Calculations on cyclo[C(CH<sub>3</sub>)CCCHCH(O)]_ads → cyclo[C(CH<sub>2</sub>)CCCHCH(O)]_ads + H_ads at the iridium (100) surface with harmonic transition-state theory on r²SCAN+rVV10//rev-vdW-DF2 (remark: the same calculation in rev-vdW-DF2 missed its lab check on barriers) yield a decadic logarithm of the forward rate coefficient in s⁻¹ at 200 °C of 6.7, a decadic logarithm of the forward rate coefficient in s⁻¹ at 300 °C of 7.8, a decadic logarithm of the forward rate coefficient in s⁻¹ at 400 °C of 8.6 and a log10 of the reverse rate constant in s⁻¹ at 300 °C, per site at unit coverages of 5.6.
Calculations on CH<sub>3</sub>OH* dissociation to CH<sub>3</sub>O* + H* on CO/Mo(110) with 7.1 CO species/nm² (cell cross-section 1.12 nm^2) with harmonic transition-state theory on rev-vdW-DF2 (remark: this method missed its lab check on clean surfaces' barriers; the barrier may be too high, as the path starts above the reactants' lowest state) yield a decadic logarithm of the forward rate coefficient in s⁻¹ at 200 °C of 9.1, a decadic logarithm of the forward rate coefficient in s⁻¹ at 300 °C of 9.8, a decadic logarithm of the forward rate coefficient in s⁻¹ at 400 °C of 10.4 and a log10 of the reverse rate constant in s⁻¹ at 300 °C, per site at unit coverages of 0.2.